Computed values

Within GGA-PBE, the (112̄0) face of CSi₃ in R3m, rhombohedral (film thickness 8.5 Å) is found to have a WF of 4.67 eV.
The (100) face of Ti₂SiGe₃ in C2, monoclinic (film thickness 4.3 Å) was studied in PW91, where its WF equals 4.48 eV.